DFT results

At the r²SCAN level, ZnNi4Sc (space group F-43m) shows a computed band-gap energy of 0.00 eV. At the HSE level, AuRbPSeS2 (space group C2/m) shows a computed band-gap energy of 2.30 eV. At the HSE level, MoInF6 (space group Fm-3m) shows a computed band-gap energy of 3.07 eV. According to r2SCAN+rVV10, CdNa3Cs3Br8 (space group R-3m) has a computed band-gap energy of 3.80 eV.